crystal, symmetry, method, remark, result
Bi4Sb4S6TeSe5, Pm, PBE+D3(BJ), -, hole mass (harmonic mean over directions) 0.460 m_e; energy of mixing from Bi2Sb2S3Se3 and Bi2Sb2S3Te3 in the Cm structure 7.311 meV/atom
InGaBAl3P6, Cm, PBEsol, -, hole mass (harmonic mean over directions) 0.321 m_e; shear modulus (Hill average) 47.37 GPa; Young's modulus (Hill average) 120.5 GPa; highest zone-centre vibration of the computed cell 665.0 cm⁻¹; energy of mixing from InGa2Al3P6 and InB2Al3P6 in the Cm structure 27.38 meV/atom
ScBN2, Pmc21, PBEsol, -, hole mass (harmonic mean over directions) 0.689 m_e; highest zone-centre vibration of the computed cell 1048 cm⁻¹
Mg4ZnO5, Immm, LDA, doubtful, hole mass (harmonic mean over directions) 2.093 m_e
ScGa3O6, R3, PW91, doubtful, hole mass (harmonic mean over directions) 2.210 m_e
InAl3O6, R3, PBEsol, -, hole mass (harmonic mean over directions) 2.117 m_e
In2Ga4P3As3, Cm, PBE, doubtful: the gap is so narrow that the bands may be inverted, hole mass (harmonic mean over directions) 0.062 m_e
W2Se3Te, P2_1/m, PBE+D3(BJ), -, hole mass (harmonic mean over directions) 0.971 m_e